Task: estimate the AM05 result for ScWCr4 [F-43m, cubic].
Answer: electronic density of states near the Fermi level (within about 0.4 eV) 0.769 states/eV per atom

Task: estimate the GGA-PBEsol result for arsenic incorporated on the germanium sublattice in L12 Fe3Ge (1 in every 8 substituted).
Answer: electronic density of states near the Fermi level (within about 0.4 eV) 1.006 states/eV per atom, spin polarisation of the electronic states near the Fermi level -49.62 % and maximum local spin moment 2.101 Bohr magnetons

Q: What does rev-vdW-DF2 give for ruthenium incorporated on the cobalt sublattice (14-fold site) in UCo5Si3 [P4/mmm, tetragonal] (with 5% ruthenium)?
A: The electronic density of states near the Fermi level (within about 0.4 eV) is 1.477 states/eV per atom, the spin polarisation of the electronic states near the Fermi level is 26.11 %, the total magnetic moment per cell is 12.12 Bohr magnetons and the maximum local spin moment is 1.468 Bohr magnetons.

Q: What does GGA-PBEsol give for Mn6CoNiP8 [Cm]?
A: The electronic density of states near the Fermi level (within about 0.4 eV) is 0.640 states/eV per atom and the alloy formation enthalpy from the Pm parent compounds Mn3NiP4 and Mn3CoP4 is -2.712 meV/atom.

Q: What does HSE06 hybrid DFT give for Ti7GaN2 [Fm-3m] (remark: doubtful: the average over energy may be far from the value at the Fermi level itself, and can even change the other way)?
A: The electronic density of states near the Fermi level (within about 0.4 eV) is 0.683 states/eV per atom.

Q: What does r2SCAN+D3(BJ) give for a neutral indium monovacancy (site 2 of 3) in In3NAsSb [Cm, monoclinic] (calculated in a cell of 36 atoms)?
A: The electronic density of states near the Fermi level (within about 0.4 eV) is 0.149 states/eV per atom.

Task: estimate the AM05 result for WRuIr2O8 [Cmm2].
Answer: electronic density of states near the Fermi level (within about 0.4 eV) 0.491 states/eV per atom

Q: What does DFT-LDA give for tin incorporated on the zirconium sublattice (site 1 of 2) in Zr2Ti3NbN6 [P3m1, trigonal] (1 in every 8 substituted)?
A: The electronic density of states near the Fermi level (within about 0.4 eV) is 0.393 states/eV per atom.